First-principles data

ZnEt2 adsorbed on fluorinated monoclinic HfO2(001), with 7.6 bridging F per nm², coverage 0.95 per nm², intact
functional: r2SCAN+rVV10
remark: one of several forms of this termination; the surface is metastable, as it has a lower form
shortest bond from adsorbate C to surface Hf: 2.64 angstrom
shortest bond from adsorbate H to surface Hf: 2.34 angstrom
shortest bond from adsorbate Zn to surface O: 2.06 angstrom
largest Zn-C bond length change upon adsorption: 0.092 angstrom